Computed values

| crystal | system | functional | remark | isotropic ¹⁷O hyperfine coupling [MHz] | principal ¹⁷O hyperfine value (smallest in size) [MHz] | principal ¹⁷O hyperfine value (middle in size) [MHz] | principal ¹⁷O hyperfine value (largest in size) [MHz] |
|---|---|---|---|---|---|---|---|
| low-density a-InGaZnO$_{4}$ model with ρ = 5.24 g·cm⁻³ | O atom (neighbours Zn at 1.90 Å (which has 4 O), In at 2.03 Å (5 O), In at 2.12 Å (3 O); 3.9 Å from the defect) at an O vacancy holding one H (charge 0; as H on metal; the missing O was bonded to 2 Ga and 1 Zn; nearest metals Ga at 1.8 Å, Ga at 1.8 Å, In at 3.0 Å, Zn at 3.1 Å and Zn at 4.0 Å) | DFT-r2SCAN | not checked against measurements; a learned potential made the glass; this form is never the stable one in HSE06 | -56.7 | -45.6 | -46.2 | -78.4 |
| amorphous In-Ga-Zn oxide (In:Ga:Zn = 1:3:6) | O atom (neighbours Ga at 1.87 Å (which has 3 O), Zn at 1.88 Å (3 O), Zn at 2.10 Å (4 O), Zn at 2.23 Å (4 O); 4.03 Å from the defect) at an O vacancy holding one H (charge 0; as H on metal; the missing O was bonded to 2 Ga and 2 Zn; nearest metals Zn at 2.0 Å, Zn at 2.1 Å, Ga at 2.1 Å, Ga at 2.3 Å and Zn at 3.1 Å) | DFT-r2SCAN | not checked against measurements; a learned potential made the glass; this form is never the stable one in HSE06 | -36.7 | -23.8 | -24.0 | -62.3 |
| Ga-Zn-O in the amorphous phase (Ga:Zn at. ratio 1:5) | O atom (neighbours Zn at 1.92 Å (which has 4 O), Zn at 1.93 Å (4 O), Zn at 2.00 Å (4 O), Zn at 2.03 Å (3 O); 6.33 Å from the defect) at an O vacancy holding one H (charge 0; as H on metal; the missing O was bonded to 2 Ga and 1 Zn; nearest metals Ga at 1.9 Å, Ga at 2.1 Å, Zn at 2.5 Å, Zn at 2.8 Å and Zn at 2.8 Å) | LAK on r²SCAN geometries | not checked against measurements; a learned potential made the glass; it may ionize in a larger cell; this form is never the stable one in HSE06 | -72.0 | -63.9 | -64.1 | -88.0 |
| amorphous phase of In-Ga-Zn-O with 3:1:2 cation stoichiometry | O atom (neighbours Ga at 1.83 Å (which has 4 O), In at 2.06 Å (6 O), In at 2.13 Å (4 O); 3.26 Å from the defect) at an O vacancy with one H 2.7 Å away (charge 0; as H on metal; the missing O was bonded to 1 In, 1 Ga and 2 Zn; the metals nearest to the vacant site are Ga at 1.7 Å, In at 2.0 Å, Zn at 2.8 Å, Zn at 3.0 Å and Zn at 3.0 Å) | LAK on r²SCAN geometries | not checked against measurements; a learned potential made the glass; it may ionize in a larger cell; this form is never the stable one in HSE06 | -41.7 | -33.9 | -34.1 | -57.2 |